First-principles data

Mg4ZrSiO8 (space group C2/m) by PBE => shear modulus (VRH average) 74.34 GPa, E_VRH 190.2 GPa, Poisson's ratio ν_H in the Hill approximation 0.279, polycrystalline P-wave velocity 8.090 km/s, isotropic aggregate V_S 4.479 km/s
ordered Cd0.875Hg0.125Se (space group P3m1) by Stillinger-Weber (force field) => shear modulus (VRH average) 29.44 GPa, E_VRH 74.59 GPa, elastic stiffness coefficient c11 94.61 GPa, elastic stiffness coefficient c12 34.61 GPa, elastic stiffness coefficient c13 30.67 GPa, elastic stiffness coefficient c33 98.56 GPa
Ta4VC5 (space group R-3m) by PET-OMAD-S (machine-learned potential) => shear modulus (VRH average) 167.9 GPa, E_VRH 424.6 GPa, elastic stiffness coefficient c11 513.2 GPa, elastic stiffness coefficient c12 173.1 GPa, elastic stiffness coefficient c13 219.3 GPa, elastic stiffness coefficient c33 457.5 GPa
cubic Ag2O (space group Pn-3m) by SevenNet-0 (machine-learned potential) => shear modulus (VRH average) 3.66 GPa, E_VRH 10.76 GPa, elastic stiffness coefficient c11 62.50 GPa, elastic stiffness coefficient c12 56.53 GPa, elastic stiffness coefficient c44 4.20 GPa, Poisson's ratio ν_H in the Hill approximation 0.469
RuCo2NiSi8 (space group Cm) by SevenNet-0 (machine-learned potential) (remark: doubtful: it relaxed to a cell whose proportions differ from the given one's by over 8%) => shear modulus (VRH average) 19.05 GPa, E_VRH 54.83 GPa, Poisson's ratio ν_H in the Hill approximation 0.439, polycrystalline P-wave velocity 5.797 km/s, isotropic aggregate V_S 1.915 km/s, Debye temperature from elastic constants 273.3 K
InS (space group P63/mmc) by PBE+D3(BJ) => shear modulus (VRH average) 16.24 GPa, E_VRH 41.45 GPa, elastic stiffness coefficient c11 74.28 GPa, elastic stiffness coefficient c12 25.48 GPa, elastic stiffness coefficient c13 14.36 GPa
KLaRu2O6 (space group P4/mmm) by MACE-MPA-0 (machine-learned potential) => shear modulus (VRH average) 56.88 GPa, E_VRH 153.8 GPa, elastic stiffness coefficient c11 227.7 GPa, elastic stiffness coefficient c12 131.4 GPa, elastic stiffness coefficient c13 140.8 GPa, elastic stiffness coefficient c33 284.7 GPa
FeCoTi4O8 (space group F-43m) by PET-OMat-S (machine-learned potential) => shear modulus (VRH average) 55.36 GPa, E_VRH 147.1 GPa, elastic stiffness coefficient c11 202.7 GPa, elastic stiffness coefficient c12 113.8 GPa, elastic stiffness coefficient c44 64.09 GPa
WCo (space group P-6m2) by SevenNet-0 (machine-learned potential) => shear modulus (VRH average) 65.25 GPa, E_VRH 184.2 GPa, elastic stiffness coefficient c11 428.8 GPa, elastic stiffness coefficient c12 352.1 GPa, elastic stiffness coefficient c13 258.6 GPa, elastic stiffness coefficient c33 541.2 GPa
Sc6GaN7 (space group Immm) by SevenNet-0+D3(BJ) (machine-learned potential) => shear modulus (VRH average) 119.0 GPa, E_VRH 301.3 GPa
Cd2Ta2O7 (space group Fd-3m) by PBEsol => shear modulus (VRH average) 87.10 GPa, E_VRH 222.7 GPa, elastic stiffness coefficient c11 274.3 GPa, elastic stiffness coefficient c12 113.7 GPa, elastic stiffness coefficient c44 91.95 GPa
HfMo2N3 (space group C2/m) by PET-MAD-S 1.6 (machine-learned potential) => shear modulus (VRH average) 167.8 GPa, E_VRH 418.2 GPa, Poisson's ratio ν_H in the Hill approximation 0.247, polycrystalline P-wave velocity 6.825 km/s, isotropic aggregate V_S 3.958 km/s, Debye temperature from elastic constants 594.2 K